compound & case & functional & remark & ground-state q_Bader(N) [e] & N Bader charge (core-hole state, incl. hole charge) [e] \\
\hline
β-Si3N4(0001) with 6.0 NH2 and 6.0 NH per nm² & surface N atom (bonded to H and Si, and to Si of the adsorbate; donating an H bond to N; 0.1 Å below the adsorbate-free surface's top heavy atom) beside the adsorbed product of the step N-H* + SiCl4 → N-SiCl3* + HCl, coverage 0.67 per nm² & r2SCAN on r2SCAN+rVV10 geometries & the product may have lower forms & -2.06 & -1.61 \\